Simulation summary

Q: What does HSEsol give for a (001)-oriented surface of Hf4NbN4 (I4/m) (film 9.1 angstroms in thickness) (remark: doubtful: it includes the strain energy of another functional's geometry)?
A: The surface energy is 1.91 J/m².

Q: What does vdW-DF3-opt2 give for a (100)-oriented surface of CaPt2Ga2 (P4/nmm) (film 6.1 angstroms in thickness) (remark: doubtful: it includes the strain energy of another functional's geometry)?
A: The surface energy is 1.18 J/m².

Task: estimate the vdW-DF3-opt1 result for a (110)-oriented surface of SrSc4Zn5 (P4/mmm) (film 9.6 angstroms in thickness) (remark: doubtful: it includes the strain energy of another functional's geometry).
Answer: surface energy 1.20 J/m²

Q: What does r2SCAN-L give for a (010)-oriented surface of NaHgSe (C2/m) (film 13.4 angstroms in thickness) (remark: doubtful: it includes the strain energy of another functional's geometry)?
A: The surface energy is 0.24 J/m².

Task: estimate the DFT-r2SCAN result for a (001)-oriented surface of CrRh2Te4 (C2/m) (film 17.8 angstroms in thickness) (remark: doubtful: it includes the strain energy of another functional's geometry).
Answer: surface energy 1.09 J/m²

Task: estimate the MS1 result for a (110)-oriented surface of ZrNbO4 (I41md) (film 9.6 angstroms in thickness) (remark: doubtful: it includes the strain energy of another functional's geometry).
Answer: surface energy 0.82 J/m²

Task: estimate the r2SCAN+D4+SOC result for a (100)-oriented surface of MgLaZn2In (I-4m2) (film 6.6 angstroms in thickness).
Answer: surface energy 1.20 J/m²

Task: estimate the DFT-r2SCAN result for the (001) surface of FeSi2 (P4/mmm) (5.1 Å film).
Answer: surface energy 2.30 J/m²

Q: What does DFT-r2SCAN give for a (100)-oriented surface of InAl4PSb4 (I-4) (film 4.8 angstroms in thickness)?
A: The surface energy is 0.98 J/m².

Task: estimate the LDA (VWN) result for a (111)-oriented surface of In3Sn (Pm-3m) (film 13.6 angstroms in thickness) (remark: doubtful: it includes the strain energy of another functional's geometry).
Answer: surface energy 0.55 J/m²

Q: What does DFT-r2SCAN give for a (10-10)-oriented surface of hexagonal Ni3Sn (film 4.5 angstroms in thickness)?
A: The surface energy is 1.44 J/m².

Q: What does PET-OMat-S (machine-learned potential) give for the (0001) surface of Rb2HfCl6 (R-3) (11.6 Å film)?
A: The surface energy is 0.04 J/m².